Simulation summary

| formula | space group | system | method | V/N [Å^3/atom] |
|---|---|---|---|---|
| trigonal In4TeSeS2 | P3m1 | - | PBE+D3(BJ) | 29.3 |
| CaAuAs | P63/mmc | -1% biaxial strain in the (10-10) plane | vdW-DF-cx | 22.0 |
| trigonal In3PAs2 | P3m1 | -1% uniaxial strain parallel to [0001] | GGA-PBE | 28.4 |
| trigonal ordered Ge1.5Si0.5C | P3m1 | under 0.5 GPa pressure | rVV10 | 16.0 |
| monoclinic ordered Hf0.25Ti0.75N | C2/m | - | GGA-PBE | 10.2 |
| monoclinic Mg3Hg3Zn2S8 | C2/m | - | MACE-MPA-0+D3(BJ) (machine-learned potential) | 20.1 |
| hexagonal NiAuIn | P63/mmc | - | PET-OMat-S (machine-learned potential) | 17.1 |
| trigonal PdCuIn | P3m1 | - | GGA-PBE | 16.4 |
| Ca2AlTaO6 | I4/m | -3% uniaxial strain along [100] | SevenNet-l3i5 (machine-learned potential) | 11.3 |
| orthorhombic TiTa2NbRu4 | Cmmm | under 16 GPa pressure | GGA-PBE | 14.7 |
| cubic RbCdF3 | Pm-3m | - | DFT-LDA | 16.1 |
| trigonal ordered Sn0.125Ge0.25Si0.625 | P3m1 | - | r²SCAN | 22.3 |